Calculated properties

formula; space group; system; theory; result
SrMnTeO6; P312; at 300 K; r2SCAN+U; "median group velocity vg of the heat carriers in the direction of maximum thermal conductivity 2.4 km s⁻¹; median phonon lifetime (heat-carrying modes, κ_max direction) 13 ps"
AuCd-type MoIr; -; at 300 K; r2SCAN; "median phonon group velocity (heat-carrying modes, minimum-κ direction) 1.6 km s⁻¹; median lifetime of heat-carrying phonons along the direction of lowest thermal conductivity 21 ps"
GaS; R-3m, No. 166; at 600 K; r2SCAN+rVV10; "median group velocity vg of the heat carriers in the direction of maximum thermal conductivity 2.1 km s⁻¹; median phonon lifetime (heat-carrying modes, κ_max direction) 14 ps"
Ge3O4; P42/mbc; at 600 K; r2SCAN; "median phonon group velocity (heat-carrying modes, minimum-κ direction) 2.4 km s⁻¹; median lifetime of heat-carrying phonons along the direction of lowest thermal conductivity 11 ps"
CsTmZnSe3; Cmcm, No. 63; at 600 K; r2SCAN+rVV10; "median group velocity vg of the heat carriers in the direction of maximum thermal conductivity 1.2 km s⁻¹; median phonon lifetime (heat-carrying modes, κ_max direction) 4.4 ps"
ZnSeO3; P2_1/c, No. 14; at 600 K; r2SCAN; "median phonon group velocity (heat-carrying modes, minimum-κ direction) 1.3 km s⁻¹; median lifetime of heat-carrying phonons along the direction of lowest thermal conductivity 5.8 ps"
Te2O5; P2_1, No. 4; at 300 K; r2SCAN; "median group velocity vg of the heat carriers in the direction of maximum thermal conductivity 2.1 km s⁻¹; median phonon lifetime (heat-carrying modes, κ_max direction) 20 ps"
CrTi2S6; C2/m; at 300 K; r2SCAN+rVV10; "median phonon group velocity (heat-carrying modes, minimum-κ direction) 1.9 km s⁻¹; median lifetime of heat-carrying phonons along the direction of lowest thermal conductivity 21 ps"
Pb2As3O6Br; P2_1/m, No. 11; at 300 K; r2SCAN; "median group velocity vg of the heat carriers in the direction of maximum thermal conductivity 1.5 km s⁻¹; median phonon lifetime (heat-carrying modes, κ_max direction) 0.86 ps"
CrMoSe4; P-6m2; at 300 K; r2SCAN+rVV10; "median group velocity vg of the heat carriers in the direction of maximum thermal conductivity 2.3 km s⁻¹; median phonon lifetime (heat-carrying modes, κ_max direction) 27 ps"
WMoSeS3; P3m1, No. 156; at 600 K; r2SCAN+rVV10; "median phonon group velocity (heat-carrying modes, minimum-κ direction) 1.5 km s⁻¹; median lifetime of heat-carrying phonons along the direction of lowest thermal conductivity 92 ps"
BaCuScSe3; Cmcm, No. 63; at 300 K; r2SCAN; "median group velocity vg of the heat carriers in the direction of maximum thermal conductivity 1.7 km s⁻¹; median phonon lifetime (heat-carrying modes, κ_max direction) 7.3 ps"